According to HSE, C-on-N substitution near the Si3N4/polar GaN interfaces (6.0 Å from the Si3N4/N-face GaN(000-1) interface (interface 2), on the GaN side) (remark: one site in one model; shallow levels aren't counted) has a stable charge from the valence band maximum to the conduction band minimum of GaN of -1 e.
At the HISS level, Al on Ga's site near the interface of Al2O3 on GaN(0001) (0.8 Å into the GaN from interface 1, the Ga face, (0001), of GaN against Al2O3, at a site bonded to 3 N + 1 O) (remark: one site in one model; shallow levels aren't counted) shows a stable charge from the valence band maximum to the conduction band minimum of GaN of 0.00 e.